Simulation summary

## MoWGe₂Si₂ (space group Cmm2), (2,2) superlattice
r2SCAN results
mean bond length at the Mo site for 10-fold coordination: 2.660 Å